Mg₂Co (space group I4/mcm) by r²SCAN => magnetisation 0.26 T, spin polarisation at Fermi level -16 %
Ni₆SnSe₂ (space group I4mm) by r²SCAN => magnetisation 0.015 T, spin polarisation at Fermi level 23 %
MnNi4Zn (space group P-1) by r²SCAN => magnetisation 0.98 T, spin polarisation at Fermi level -48 %
K₂Ce₂VS₆ (space group C2/m) by r²SCAN+rVV10 => magnetisation 0.12 T
Fe2Rh4ZnGa (space group P4/mmm) by r²SCAN => magnetisation 0.99 T, spin polarisation at Fermi level 44 %
SrCa₃Rh (space group Pm3̄m) by r²SCAN => magnetisation 0.053 T, spin polarisation at Fermi level 11 %
Y₂ZrCo₉ (space group R3̄m) by r²SCAN => magnetisation 0.81 T, spin polarisation at Fermi level -59 %
LaU₂O₇ (space group P2₁/m) by r²SCAN+U => magnetisation 0.086 T